Simulation summary

Crystal & System & Functional & Imag. freq. (abs. value) [1/cm] & Length of the additional W-Si bond between the two reactants [Å] & Mayer bond order of the additional W–Si bond between the two reactants & Hirshfeld fragment charge (first reactant) [e] & Spin density summed over the first reactant's atoms \\
\hline
the transition state of the gas-phase ligand exchange WH2Cl3 + SiH4 → WH3Cl2 + SiH3Cl & doublet path & ωB97X-D3(BJ) & 240 & 3.07 & 0.24 & -0.03 & 1.01 \\